DFT results

Compound; Symmetry; System; Theory; Result
NiAuSnSb; -; (11-20)-oriented slab, ~10 Å thick, indexed on the ordered crystal's axes, outermost Sn replaced by Ge; DFT (PBEsol); "mean distance to the nearest neighbour 2.526 Å; height between the outermost atoms 8.224 Å; distance from a replaced site to the nearest atom of the rest of the film 2.364 Å"
MgCd2ZnS4; R3m; (11-20) surface, 8.0 Å film; hybrid DFT (HSE06); "mean distance to the nearest neighbour 2.393 Å; distance between the film's outermost nuclei 6.641 Å; shortest distance between two atoms 2.257 Å"
Ta2WMo2; Fmm2; (010) slab, 6.8 Å thick film; DFT (r2SCAN); "mean distance to the nearest neighbour 2.725 Å; distance between the film's outermost nuclei 4.681 Å; shortest distance between two atoms 2.691 Å"
UCu2As2; P-3m1; (11-20) slab, 8.0 Å thick film; DFT (PBEsol); "mean distance to the nearest neighbour 2.458 Å; distance between the film's outermost nuclei 6.291 Å; shortest distance between two atoms 2.340 Å"
IrRh2Co4; C2/m; (100) slab, 12.7 Å thick film; DFT (PBEsol); "mean distance to the nearest neighbour 2.483 Å; distance between the film's outermost nuclei 11.90 Å; shortest distance between two atoms 2.384 Å"
W5As4; I4/m; (110) slab, 20.3 Å thick film; DFT (r2SCAN); "mean distance to the nearest neighbour 2.527 Å; distance between the film's outermost nuclei 18.47 Å; shortest distance between two atoms 2.467 Å"
La3Ni4Si2; C2/m; (010) slab, 8.0 Å thick film; DFT (r2SCAN); "mean distance to the nearest neighbour 2.439 Å; distance between the film's outermost nuclei 6.206 Å; shortest distance between two atoms 2.188 Å"
polonium; Pm-3m; (110) slab, 11.7 Å thick film; DFT (r2SCAN); "mean distance to the nearest neighbour 3.252 Å; distance between the film's outermost nuclei 9.163 Å; shortest distance between two atoms 3.231 Å"
SrSn2Ge2; -; (11-20)-oriented slab, ~10 Å thick, indexed on the ordered crystal's axes, outermost Sn replaced by In; DFT (PBEsol); "mean distance to the nearest neighbour 2.811 Å; height between the outermost atoms 7.338 Å; distance from a replaced site to the nearest atom of the rest of the film 2.714 Å"
CaRuCuSi2; I-4m2; (100) slab, 11.9 Å thick film; DFT (r2SCAN); "mean distance to the nearest neighbour 2.480 Å; distance between the film's outermost nuclei 10.39 Å; shortest distance between two atoms 2.295 Å"
YPd2Sb; P63/mmc; (10-10) slab, 11.7 Å thick film; DFT (r2SCAN); "mean distance to the nearest neighbour 2.727 Å; distance between the film's outermost nuclei 10.06 Å; shortest distance between two atoms 2.622 Å"
Y6C2PS3; C2/m; (010) surface, 11.3 Å film; DFT (r2SCAN); "mean distance to the nearest neighbour 2.492 Å; distance between the film's outermost nuclei 9.729 Å; shortest distance between two atoms 2.327 Å"
K2S2O5; P21/m; (010) slab, 9.2 Å thick film; hybrid DFT (HSE06); "mean distance to the nearest neighbour 1.746 Å; distance between the film's outermost nuclei 8.547 Å; shortest distance between two atoms 1.456 Å"
TaRhP; Pnma; (001) slab, 10.7 Å thick film; DFT (r2SCAN); "mean distance to the nearest neighbour 2.420 Å; distance between the film's outermost nuclei 9.313 Å; shortest distance between two atoms 2.282 Å"
CoNi3; P4/mmm; (110) slab, 5.2 Å thick film; DFT (PBEsol); "mean distance to the nearest neighbour 2.411 Å; distance between the film's outermost nuclei 3.374 Å; shortest distance between two atoms 2.410 Å"
BaAg2Al2; P4/nmm; (100) slab, 4.6 Å thick film; DFT (r2SCAN); "mean distance to the nearest neighbour 2.735 Å; distance between the film's outermost nuclei 2.917 Å; shortest distance between two atoms 2.570 Å"
Zr3RuZn2; P-3m1; (10-10) slab, 8.0 Å thick film; DFT (r2SCAN); "mean distance to the nearest neighbour 2.742 Å; distance between the film's outermost nuclei 7.057 Å; shortest distance between two atoms 2.690 Å"
Ga2Al2P3As; P3m1; (11-20) surface, 9.7 Å film; hybrid DFT (HSE06); "mean distance to the nearest neighbour 2.349 Å; distance between the film's outermost nuclei 8.441 Å; shortest distance between two atoms 2.293 Å"
ZrAuCu; -; (100)-oriented slab, ca. 8 Å thick, outermost gold exchanged for platinum; DFT (PBEsol); "mean distance to the nearest neighbour 2.680 Å; height between the outermost atoms 6.697 Å; distance from a replaced site to the nearest atom of the rest of the film 2.627 Å"
MnPdP; P4/nmm; (100) slab, 7.3 Å thick film; DFT (r2SCAN); "mean distance to the nearest neighbour 2.355 Å; distance between the film's outermost nuclei 6.091 Å; shortest distance between two atoms 2.341 Å"
Pd2Au8Ag; C2/m; (110) surface, 7.8 Å film; DFT (r2SCAN); "mean distance to the nearest neighbour 2.787 Å; distance between the film's outermost nuclei 7.155 Å; shortest distance between two atoms 2.759 Å"
Ni3Cu5In4; P-3m1; (10-10) slab, 3.7 Å thick film; DFT (r2SCAN); "mean distance to the nearest neighbour 2.518 Å; distance between the film's outermost nuclei 4.368 Å; shortest distance between two atoms 2.496 Å"
titanium orthosilicate; P-421m; (100) slab, 4.4 Å thick film; hybrid DFT (HSE06); "mean distance to the nearest neighbour 1.727 Å; distance between the film's outermost nuclei 3.977 Å; shortest distance between two atoms 1.680 Å"
InSiTe3; P-31m; sheet, 2 layers; HSE06+D3; "mean distance to the nearest neighbour 2.561 Å; height between the outermost atoms 11.05 Å; mean spacing of the layers 7.273 Å"
dicopper tin trisulfide; -; (010)-oriented slab, ~11 Å thick, indexed on the ordered crystal's axes, outermost S replaced by Se; DFT (PBEsol); "mean distance to the nearest neighbour 2.273 Å; height between the outermost atoms 10.32 Å; distance from a replaced site to the nearest atom of the rest of the film 2.340 Å"
Sr2HgAsSb; Cmc21; (010) slab, 16.7 Å thick film; hybrid DFT (HSE06); "mean distance to the nearest neighbour 2.907 Å; distance between the film's outermost nuclei 15.07 Å; shortest distance between two atoms 2.678 Å"
RuFeP4; P2/m; (110) slab, 4.9 Å thick film; DFT (r2SCAN); "mean distance to the nearest neighbour 2.237 Å; distance between the film's outermost nuclei 3.027 Å; shortest distance between two atoms 2.189 Å"
NbWO4; I41md; (110) surface, 4.9 Å film; DFT (r2SCAN); "mean distance to the nearest neighbour 1.919 Å; distance between the film's outermost nuclei 4.283 Å; shortest distance between two atoms 1.856 Å"
CaNbRh2; P4/mmm; (110) slab, 6.7 Å thick film; DFT (r2SCAN); "mean distance to the nearest neighbour 2.719 Å; distance between the film's outermost nuclei 5.400 Å; shortest distance between two atoms 2.527 Å"
Fe3RhPd2; Cmmm; (100) slab, 3.8 Å thick film; DFT (PBEsol); "mean distance to the nearest neighbour 2.522 Å; distance between the film's outermost nuclei 2.149 Å; shortest distance between two atoms 2.490 Å"
Ba2MgF6; P-3m1; (10-10) slab, 19.9 Å thick film; hybrid DFT (HSE06); "mean distance to the nearest neighbour 2.156 Å; distance between the film's outermost nuclei 18.44 Å; shortest distance between two atoms 1.934 Å"
Ca3CrN3; Cmcm; (001) slab, 5.0 Å thick film; DFT (r2SCAN); "mean distance to the nearest neighbour 2.028 Å; distance between the film's outermost nuclei 2.618 Å; shortest distance between two atoms 1.734 Å"